Simulation summary

Compound	Space group	Theory	Maximum ρλ over the transport axes [×10⁻¹⁶ Ω m²]
NiPtY₂	P2₁/m, No. 11	r2SCAN	24.4